Calculated properties

rev-vdW-DF2 run on the reaction Ti(CH3)Cl2* → Ti(CH3)Cl* + Cl* on Si/Ti-terminated Ti5Si3(0001) (remark: the program warned about an electronic state) finished: Ti-Cl distance in the transition state (breaking bond) = 2.94 Å, magnitude of the transition state's imaginary frequency (rigid slab) = 94 cm-1, net Bader charge on the adsorbate in the transition state = -0.60 e, zero-point correction to the forward barrier = -0.01 eV